Calculated properties

Q: What does PET-OMAD-S (machine-learned potential) give for Al6 As3 Ga1 P4 (R3m, rhombohedral)?
A: The volume is 21 A^3/atom.

Task: estimate the rMS-RPBEl result for Bi2 Se2 Te1 (I4/mmm, tetragonal) (remark: doubtful: it includes the strain energy of another functional's geometry).
Answer: ΔEf 0.1 eV per atom
As measured, Bi2 Se2 Te1 (R-3m) has a formation enthalpy of -128 kJ/mol.